First-principles data

Compound, Symmetry, Case, Method, Result
monoclinic Pt3TaTeSe7, "Pm, no. 6", "two-dimensional crystal, 1 monolayer", rVV10, formation enthalpy -0.28 eV per atom
(101) tetragonal Fe2Ir3Zn surface, "P4/mmm, no. 123", 5.2 Å slab, DFT (PBEsol), magnetization M 1.01 μB/atom